First-principles data

a 4-atom Cu cluster on Si(100)-(2×1), with one H on each dimer atom, unreacted with the surface by HSE06+D3(BJ)//r²SCAN+rVV10 (remark: the same calculation in r2SCAN+rVV10 missed its lab check; an atom lies within the surface; rests on an intact structure that is metastable against reacting with the surface; the flat form isn't level) → energy of the heaped or upright form less the flat-lying form 0.13 eV
Ti_5 on clean distorted-cubic TaN(100), unreacted with the surface by r²SCAN+rVV10 (remark: this method missed its lab check; a larger cell may hold a lower, longer shape; rests on an intact structure that is metastable against reacting with the surface; the slab's magnetism may be an artefact; a soft, vacancy-free slab, unlike the real crystal) → energy of the heaped or upright form less the flat-lying form 0.50 eV
a 5-atom Al cluster on monolayer WS2, unreacted with the surface by rev-vdW-DF2 (remark: the same calculation in r2SCAN+rVV10 missed its lab check; a larger cell may hold a lower, longer shape) → energy of the heaped or upright form less the flat-lying form -0.02 eV
Pt_3 on clean tetragonal W₂N(001) (β-Mo₂N structure), unreacted with the surface by PBEsol (remark: the same calculation in r2SCAN+rVV10 missed its lab check; a much lower form may have been missed; rests on an intact structure that is metastable against reacting with the surface; the surface is metastable, as it has a lower form; the flat form isn't level) → energy of the heaped or upright form less the flat-lying form 3.53 eV
a 6-atom Cu cluster on monolayer MoS2, unreacted with the surface by r²SCAN+rVV10 (remark: this method missed its lab check) → energy of the heaped or upright form less the flat-lying form -0.26 eV
5-atom Pt cluster on bare Ti-terminated TiN(111), unreacted with the surface by r²SCAN+rVV10 (remark: this method missed its lab check; a larger cell may hold a lower, longer shape; the slab's magnetism may be an artefact) → energy of the heaped or upright form less the flat-lying form 3.07 eV
4-atom Ag nanocluster on adsorbate-free beta-Si₃N₄(0001), unreacted with the surface by HSE06+D3(BJ)//r²SCAN+rVV10 (remark: the same calculation in r2SCAN+rVV10 missed its lab check; the program warned about an electronic state; the surface is metastable, as it has a lower form) → energy of the heaped or upright form less the flat-lying form 0.28 eV
Au_3 cluster on Ru(0001) with a 1/4 ML (2×2) O overlayer in hcp hollow sites, unreacted with the surface by PBEsol (remark: the same calculation in r2SCAN+rVV10 missed its lab check) → energy of the heaped or upright form less the flat-lying form 0.50 eV
Pd6 cluster on Cu(111), unreacted with the surface by RPBE (remark: the same calculation in r2SCAN+rVV10 missed its lab check; a larger cell may hold a lower, longer shape) → energy of the heaped or upright form less the flat-lying form 0.74 eV
6-atom Ir cluster on the bare AlN(101̄0) surface, unreacted with the surface by r²SCAN+rVV10 (remark: this method missed its lab check; a larger cell may hold a lower, longer shape; the flat form isn't level) → energy of the heaped or upright form less the flat-lying form 0.77 eV
6-atom Cu cluster on the bare InP(110) surface, unreacted with the surface by r²SCAN+rVV10 (remark: this method missed its lab check; may include a change of the surface itself; an atom lies within the surface; rests on an intact structure that is metastable against reacting with the surface; the flat form isn't level) → energy of the heaped or upright form less the flat-lying form -0.03 eV
monolayer MoSe₂ with an adsorbed Co_2 cluster, unreacted with the surface by PBEsol (remark: the same calculation in r2SCAN+rVV10 missed its lab check; an atom lies within the surface; rests on an intact structure that is metastable against reacting with the surface; the flat form isn't level) → energy of the heaped or upright form less the flat-lying form 1.03 eV
4-atom In cluster on bare NiSi(010), in the setting Pnma, whose b is the shortest axis, unreacted with the surface by r²SCAN+rVV10 (remark: this method missed its lab check; a larger cell may hold a lower, longer shape; the thin slab distorts; the surface is metastable, as it has a lower form) → energy of the heaped or upright form less the flat-lying form 1.00 eV
a 4-atom Co cluster on bare monoclinic HfO2(-111), unreacted with the surface by rev-vdW-DF2 (remark: the same calculation in r2SCAN+rVV10 missed its lab check) → energy of the heaped or upright form less the flat-lying form -0.15 eV
5-atom Pd cluster on the bare GaN(101̄0) surface, unreacted with the surface by r²SCAN+rVV10 (remark: this method missed its lab check) → energy of the heaped or upright form less the flat-lying form -0.02 eV
a 4-atom Ru cluster on graphene, unreacted with the surface by rev-vdW-DF2 (remark: the same calculation in r2SCAN+rVV10 missed its lab check) → energy of the heaped or upright form less the flat-lying form -0.15 eV
6-atom Cu nanocluster on adsorbate-free beta-Mo₂N(001), unreacted with the surface by RPBE (remark: the same calculation in r2SCAN+rVV10 missed its lab check; the heaped form may be barely stable, or a saddle; the flat form isn't level) → energy of the heaped or upright form less the flat-lying form 1.34 eV
Ir_4 cluster on α-cristobalite SiO₂(101) (4.9 NH₂/nm²), unreacted with the surface by rev-vdW-DF2 (remark: the same calculation in r2SCAN+rVV10 missed its lab check; may include a change of the surface itself; rests on an intact structure that is metastable against reacting with the surface; the surface is metastable, as it has a lower form) → energy of the heaped or upright form less the flat-lying form -0.23 eV
6-atom Ta cluster on the hydroxylated α-Al₂O₃(0001) surface (bridging OH density 15.3 nm⁻²), unreacted with the surface by rev-vdW-DF2 (remark: the same calculation in r2SCAN+rVV10 missed its lab check; may include a change of the surface itself; rests on an intact structure that is metastable against reacting with the surface; the flat form isn't level) → energy of the heaped or upright form less the flat-lying form -3.64 eV
Al5 cluster on Pt(111), unreacted with the surface by PBEsol (remark: the same calculation in r2SCAN+rVV10 missed its lab check) → energy of the heaped or upright form less the flat-lying form 1.71 eV
a 6-atom Ir cluster on bare RuAl(110), unreacted with the surface by r²SCAN+rVV10 (remark: this method missed its lab check; a larger cell may hold a lower, longer shape; the slab's magnetism may be an artefact) → energy of the heaped or upright form less the flat-lying form 1.29 eV
Bi4 cluster on Mo(110), unreacted with the surface by RPBE (remark: the same calculation in r2SCAN+rVV10 missed its lab check; a much lower form may have been missed) → energy of the heaped or upright form less the flat-lying form 4.59 eV
Au3 cluster on Ir(111), unreacted with the surface by r²SCAN+rVV10 (remark: this method missed its lab check) → energy of the heaped or upright form less the flat-lying form 0.72 eV
Mo_4 cluster on an h-BN monolayer, unreacted with the surface by PBEsol (remark: the same calculation in r2SCAN+rVV10 missed its lab check; the flat form isn't level) → energy of the heaped or upright form less the flat-lying form -0.54 eV
6-atom tungsten cluster supported on monolayer PtSe₂ in the 1T phase, unreacted with the surface by HSE06+D3(BJ)//r²SCAN+rVV10 (remark: the same calculation in r2SCAN+rVV10 missed its lab check; a larger cell may hold a lower, longer shape; rests on an intact structure that is metastable against reacting with the surface; the program warned about an electronic state; the flat form isn't level) → energy of the heaped or upright form less the flat-lying form -2.78 eV
4-atom Cu cluster on the bare GaAs(110) surface, unreacted with the surface by HSE06+D3(BJ)//r²SCAN+rVV10 (remark: the same calculation in r2SCAN+rVV10 missed its lab check; an atom lies within the surface; rests on an intact structure that is metastable against reacting with the surface; the flat form isn't level) → energy of the heaped or upright form less the flat-lying form -0.17 eV
6-atom Ta cluster on the bare TaC(100) surface, unreacted with the surface by r²SCAN+rVV10 (remark: this method missed its lab check; a larger cell may hold a lower, longer shape; the program warned about an electronic state) → energy of the heaped or upright form less the flat-lying form 1.25 eV
monolayer WSe₂ with an adsorbed Re_3 cluster, unreacted with the surface by rev-vdW-DF2 (remark: the same calculation in r2SCAN+rVV10 missed its lab check; rests on an intact structure that is metastable against reacting with the surface; the flat form may be barely stable, or a saddle) → energy of the heaped or upright form less the flat-lying form -1.12 eV
4-atom Ag cluster on the clean buckled-dimer Ge(100)-p(2×2) surface, unreacted with the surface by rev-vdW-DF2 (remark: the same calculation in r2SCAN+rVV10 missed its lab check; may include a change of the surface itself; an atom lies within the surface) → energy of the heaped or upright form less the flat-lying form 0.56 eV
6-atom Ru cluster on the bare RuO₂(110) surface, unreacted with the surface by RPBE (remark: the same calculation in r2SCAN+rVV10 missed its lab check; the slab's magnetism may be an artefact) → energy of the heaped or upright form less the flat-lying form -1.91 eV